First-principles data

Mo12O47SeZr6 (Cm, monoclinic)
functional: r2SCAN+rVV10
enthalpy of formation: -2.49 eV per atom

CeCmO4 (R-3m, rhombohedral)
functional: DFT-r2SCAN
enthalpy of formation: -3.36 eV per atom

Ga2Ge2Li2SSe2Si8 (P-3m1, trigonal)
functional: r2SCAN+rVV10
enthalpy of formation: -0.39 eV per atom

CsTi15AlSn4Bi4 (P-6m2)
functional: r2SCAN+rVV10
enthalpy of formation: -0.33 eV per atom

Ga2CrS4 (I-4)
functional: DFT-r2SCAN
enthalpy of formation: -0.78 eV per atom

Ag3HgPd4 (C2/m, monoclinic)
functional: DFT-r2SCAN
enthalpy of formation: -0.11 eV per atom

Cl10PtSc6 (P-1, triclinic), no spin
functional: r2SCAN+rVV10
enthalpy of formation: -2.17 eV per atom

Al3HgLiO12Si3 (P-1, triclinic)
functional: DFT-r2SCAN
enthalpy of formation: -2.80 eV per atom

Ba2MgMoO6 (Fm-3m)
functional: r2SCAN+U
enthalpy of formation: -2.87 eV per atom

CoGe2Rh (C2/m, monoclinic)
functional: DFT-r2SCAN
enthalpy of formation: -0.29 eV per atom

N6Nb7Pt2 (R3m, rhombohedral)
functional: DFT-r2SCAN
enthalpy of formation: -1.15 eV per atom

C41Si39 (I-4m2, tetragonal)
functional: DFT-r2SCAN
enthalpy of formation: -0.25 eV per atom

AlBMgO4 (P21/m, monoclinic)
functional: PBE0
enthalpy of formation: -2.89 eV per atom

ZnBeO2 (I-42d)
functional: DFT-r2SCAN
enthalpy of formation: -2.26 eV per atom

GeMgNi2 (Fm-3m, cubic)
functional: DFT-r2SCAN
enthalpy of formation: -0.25 eV per atom

Ca3Pt2 (P4/mbm, tetragonal)
functional: DFT-r2SCAN
enthalpy of formation: -0.87 eV per atom